Calculated properties

CaCo2Si2 (I4/mmm), +3% uniaxial strain along [110], other dimensions held by DFT-r2SCAN → lowest optical-branch frequency at the BZ center (negative for an imaginary mode) 194.3 cm^-1
HgZn2Te3 (C2) by PET-OMat-S (machine-learned potential) → lowest optical-branch frequency at the BZ center (negative for an imaginary mode) 31.08 cm^-1, isotropic average of the lattice thermal conductivity tensor at 300 K 0.742 W/(m·K), average κL at 300 K (isotopically pure) 0.745 W/(m·K)
CaCu5-type SrPt5, (10-10) plane strained biaxially by +2.4% by DFT-HSE06 → lowest optical-branch frequency at the BZ center (negative for an imaginary mode) 55.10 cm^-1
Zr2WMo3 (R-3m) by DFT-PBEsol → lowest optical-branch frequency at the BZ center (negative for an imaginary mode) 149.4 cm^-1, 300 K lattice-scattering resistivity in the basal plane 12.09 μΩ-cm, ρc (phonon-limited, 300 K) 12.79 μΩ-cm, electron-phonon mass enhancement parameter λ 0.270, electronic MFP λe (T = 300 K) 10.57 nm
Cu2CdSiSeTe3 (Cm), under uniaxial strain of -2% in the [100] direction by DFT-HSE06 → lowest optical-branch frequency at the BZ center (negative for an imaginary mode) 45.54 cm^-1
MgZn4S5 (I-4) by r2SCAN+D3(BJ)-ATM → lowest optical-branch frequency at the BZ center (negative for an imaginary mode) 96.35 cm^-1, orientationally averaged electronic relative permittivity εr,∞ 5.044, isotropically averaged refractive index n(λ → ∞) 2.246, optical birefringence (extraordinary minus ordinary) -0.002
ε-indium(III) sulfide, (11-20) plane strained biaxially by -1% by DFT-PBEsol → lowest optical-branch frequency at the BZ center (negative for an imaginary mode) 62.30 cm^-1
BaAl2O4 (barium aluminate) (C2), under uniaxial strain of -3.6% in the [001] direction by DFT-PBEsol → lowest optical-branch frequency at the BZ center (negative for an imaginary mode) 68.52 cm^-1, orientationally averaged electronic relative permittivity εr,∞ 3.086, isotropically averaged refractive index n(λ → ∞) 1.757; vs expt.: unstrained BaAl2O4 (P63): refractive index = 1.683 (at 589 nm)
spinel silicon nitride, (111) plane strained biaxially by +1% by DFT-r2SCAN → lowest optical-branch frequency at the BZ center (negative for an imaginary mode) 311.9 cm^-1
orthorhombic VIr by DFT-HSE06 → lowest optical-branch frequency at the BZ center (negative for an imaginary mode) 130.4 cm^-1
AlS (aluminum monosulfide) (P6_3/mmc), pressurized to 6 GPa by rVV10 → lowest optical-branch frequency at the BZ center (negative for an imaginary mode) 55.59 cm^-1
SnGe2S5Te (P1) by rVV10 → lowest optical-branch frequency at the BZ center (negative for an imaginary mode) 64.05 cm^-1